DFT results

Task: estimate the CCSD(T)//ωB97X-D3(BJ) result for the gas-phase dissociative ionization e⁻ + SnH2(vinyl) → SnH2⁺ (as loosely held pieces) + C2H3 + 2 e⁻ (remark: not checked against measurements).
Answer: thermochemical onset at 0 K 9.80 eV

Task: estimate the BEEF-vdW on rev-vdW-DF2 geometries result for an ordered monolayer of the thiol C12H10S (R-SH → RS* + H*, R = biphenyl-4-yl, H* on a surface anion) on clean monoclinic WO3(001) (remark: not checked against measurements; a small difference, which magnifies errors; at one density or more, protons moved, so the layer isn't quite the equation's product).
Answer: incremental reaction energy per added molecule (1.84 → 3.69 nm⁻², negative if exothermic) -1.0 eV

Q: What does rev-vdW-DF2 give for Se-site vacancy in a freestanding two-dimensional InSe monolayer?
A: The q at EF = E_VBM + Eg/2 is 0.00 e.

Task: estimate the DD-RSH-CAM result for substitutional Cl on the Te site in α-germanium(II) telluride (remark: this method missed its lab check).
Answer: highest stable defect charge state 1 e and lowest stable charge state q 0.00 e

Task: estimate the ωB97M-V//ωB97X-D3(BJ) result for the gas-phase dissociative electron attachment e⁻ + SiMe2(OH)2 → SiMe2(OH) + OH⁻ (remark: not checked against measurements).
Answer: thermochemical onset at 0 K 4.09 eV

Task: estimate the ωB97M-V/SMD//B3LYP-D4 result for the first intermediate in the aqueous cleavage of the Si-Si bond of Si(SiH3)2(OH)-SiH3 (a cluster model of silicon) by OH⁻ with N(CH3)4⁺ (3 further explicit waters, etchant at 1 mol/L, its parts already together, associative path; at this point: adduct).
Answer: Wiberg bond index (WBI) for the Si-Si bond to the departing group 0.73, IAO partial charge of the central Si 0.78 e and IAO charge on the leaving Si 0.14 e

Task: estimate the PBEsol result for perovskite-type BaTiO3 in which hafnium replaces 5 of the titanium atoms in 8 formula units (one quasi-random cell, stress-free, space group Amm2, pseudocubic axes a ≤ b ≤ c, single domain at 0 K and fixed strain) (remark: not checked against measurements; the cell is polar, so this may be a frozen ferroelectric's response; its symmetry isn't settled).
Answer: effective dielectric constant along the a axis over a ±1 MV/cm field range 72.3, dielectric polarisation induced along a by a 1 MV cm⁻¹ field 6.32 μC/cm² and a-axis stored energy density U at 1 MV/cm 3.05 J/cm³

Task: estimate the LAK on r2SCAN geometries result for an In atom (bonded to 5 O; 3.64 Å from the defect) at interstitial H (charge +1; as a hydroxyl; nearest metals In at 2.9 Å, In at 2.9 Å, In at 2.9 Å, In at 3.1 Å and In at 3.1 Å) in a-In2O3 (remark: such values missed their lab check, which had only other elements; a learned potential made the glass).
Answer: ¹¹⁵In C_Q 102 MHz

Q: What does optB88-vdW//rev-vdW-DF2 give for the splitting of SiH3OH* into SiH3* and OH* on the Mo5Si3(110) surface with silicon as the outermost layer (remark: the same calculation in rev-vdW-DF2 missed its lab check)?
A: The intrinsic activation energy of the surface step, from the adsorbed reactant is 1.23 eV and the apparent activation barrier, referenced to the gas-phase reactant is -0.01 eV.

Task: estimate the scalar-relativistic r2SCAN result for an isolated pair of neutral Si and Ti atoms (lowest electronic state found, relative to the separate atoms) (remark: not checked against measurements).
Answer: interatomic potential energy U(r) at r = 0.45 Å 922.6 eV, interatomic potential energy U(r) at r = 0.5 Å 685.2 eV, interatomic potential energy U(r) at r = 0.6 Å 409.1 eV and interatomic potential energy U(r) at r = 0.7 Å 265.3 eV

Task: estimate the r2SCAN+rVV10 result for the etch step F2(g) → F (on a further H) + F (on the site's neighbour Si), with the surface's Si-H parted, which frees HF (the first reaction of F2 near the Si-Si chain bond of (*Si)(*SiH)2SiF) on (110) surface of silicon with every outermost atom terminated by a single hydrogen atom (periodic slab with a lateral area of 1.25 nm²) (remark: this method missed its lab check on barriers; another bond may react more easily; no saddle was found).
Answer: E_act (measured from the beginning of the reaction pathway) 0.00 eV

Task: estimate the ωB97X-D3(BJ) result for gaseous SnCl2(SMe2)⁻ (doublet, in loosely held pieces, anion of: dichloro(dimethyl sulfide)tin).
Answer: Hirshfeld charge on Sn -0.10 e, per-atom Cl Hirshfeld charge -0.38 e, spin population (Hirshfeld) of the tin atom 0.87 and integrated spin density on each Cl atom (Hirshfeld partitioning) 0.05

Q: What does RPBE give for C impurity at the Σ5 (310)[001] symmetric tilt grain boundary in face-centered cubic Ir (1 solute atom per 0.94 nm²) (remark: only its sign in r2SCAN was checked against measurements)?
A: The solute-induced change in the work of separation per solute atom in the Rice-Wang model, lowest-energy site on either fracture surface (negative = embrittling) is -0.92 eV.

Q: What does r2SCAN ΔSCF on r2SCAN+rVV10 geometries give for an F atom (bonded to 2 Al of the surface; one of 2 alike) of reacted NF3 (split into N (on Al and Ni) and 3 × F (on Al)) on bare (110) face of NiAl (areal coverage of 1.08 per square nanometer) (remark: not checked against measurements; other products may be lower)?
A: The ΔEB(F 1s) relative to N-bonded F in NF3 gas with the surface's pre-adsorption work function added is -4.86 eV, the initial-state part of BE(F 1s) + Φ(adsorbate-free surface) − BE(1s of N-bonded F in NF3 gas) is -1.72 eV and the core-hole screening part of the F 1s CLS relative to F bonded to N in an isolated NF3 molecule, with the pre-adsorption surface work function added to the binding energy is -3.14 eV.

Q: What does PBEsol give for P42/nmc HfO2 containing 6.25 cation% Sc, compensating O vacancies on 1.56% and further uncompensated O vacancies on 1.56% of the O sites (zero pressure, one Hf30Sc2O62 SQS) (remark: not checked against measurements; the tetragonal cell is distorted, and is tetragonal only on average)?
A: The mean high-frequency relative permittivity is 5.31.

Q: What does rev-vdW-DF2 give for Al(C2H5)Cl* → Al(C2H5)* + Cl* on Al/Rh-terminated RhAl(110)?
A: The Al-Cl bond length in the transition state (breaking bond) is 2.74 Å, the magnitude of the imaginary frequency at the transition state in the rigid-slab approximation is 73 cm⁻¹, the q_ads(TS), net Bader charge is 0.40 e and the zero-point energy correction to the forward activation energy is -0.01 eV.

Task: estimate the HSE06-D3//r2SCAN+rVV10 result for GaCl3 on hydroxylated α-Al2O3(0001) with 15.3 bridging OH per nm² (molecular adsorption, coverage 0.73 nm⁻²) (remark: not checked against measurements; counts from the monomer, though the vapour can be largely dimers).
Answer: adsorption energy (negative if bound) -2.26 eV

Task: estimate the a collision-limit estimate on r2SCAN-D4//PBE0-D3(BJ) result for the gas-phase reaction SiCp(OMe)3 → Si(OMe)3 + Cp (remark: not checked against measurements).
Answer: log10 of the upper-bound first-order rate constant (s⁻¹) in the high-pressure limit at 200 °C -13.5, log10 of the upper-bound first-order rate constant (s⁻¹) in the high-pressure limit at 300 °C -7.7 and log10 of the upper-bound first-order rate constant (s⁻¹) in the high-pressure limit at 400 °C -3.6

Task: estimate the r²SCAN result for near-interfacial nitrogen vacancy in the Si3N4/Si(001) system (2.1 Å into the amorphous Si3N4 from interface 1, total charge +1, reaction: among the atoms of the N vacancy + H2, a step that breaks Si-Si and H-H and forms Si-H and Si-H) (remark: one path at one site in one model; a more direct path may be much lower; not checked against measurements).
Answer: ETS − EIS 1.22 eV and energy of the transition state relative to the final state 2.33 eV

Task: estimate the r2SCAN+rVV10 result for a free-standing (11-20) film of 10 cation layers cut from wurtzite (P63mc) ZnO (with 1 × (3 O replaced by 2 N) on each face per 29 Å² cell) (remark: not checked against measurements).
Answer: cation interlayer distance d_1,2, counted from the surface and averaged over the two sides of the slab 1.531 Å, cation interlayer distance d_2,3, counted from the surface and averaged over the two sides of the slab 1.438 Å, cation interlayer distance d_3,4, counted from the surface and averaged over the two sides of the slab 1.676 Å, cation interlayer distance d_4,5, counted from the surface and averaged over the two sides of the slab 1.586 Å and cation interlayer distance d_5,6, counted from the surface and averaged over the two sides of the slab 1.635 Å

Task: estimate the B3LYP-D4/C-PCM result for the first transition state in the aqueous cleavage of the Si-O bond of Si(OSi(OH)3)(OH)2-OSi(OH)3 (a cluster model of SiO2) by HF2⁻ (3 further explicit waters, etchant at 1 mol/L, associative path; at this point: Si-F forms and H transfer).
Answer: d(Si–O) for the bond to the leaving group 1.649 Å, imag. freq. (abs. value) 168 cm⁻¹, forming Si–F bond distance 2.068 Å and ∠(forming bond, bond to LG) 86 degrees

Q: What does DD-RSH-CAM give for substitutional Ba on the Al site in zinc-blende aluminium arsenide (F-43m) (remark: this method missed its lab check)?
A: The (0/−) charge transition level above the VBM is 1.27 eV and the (0/−) charge transition level below the CBM is 0.96 eV.

Q: What does PBE0-D3(BJ)/SMD//B3LYP-D4 give for Si–Si bond rupture in aqueous medium with F⁻ as the etching species (silicon represented by the cluster SiH(SiH3)2–SiH3) (explicit solvation by 3 further H2O, 1 mol dm⁻³ etchant, direct mechanism involving no adduct, as an alternative to the lowest route found) (remark: this method missed its lab check)?
A: The effective activation Gibbs energy at 25 °C (maximum rise above the lowest preceding minimum, reactants included) is 128.6 kJ mol⁻¹.

Task: estimate the r²SCAN result for Ca on Ru's site at the I1 stacking fault on (0001) in Ru (P63/mmc).
Answer: Q_Bader(Ca), site nearest the fault plane 1.16 e, d_min(Ca–X) at the site nearest the fault plane, X = any neighboring atom 2.767 Å, QTAIM charge of Ca at a site remote from the fault 1.14 e, distance between Ca and its closest neighboring atom, far from the fault 2.74 Å and defect relaxation volume away from the fault, in the bulk-like region 8.0 Å3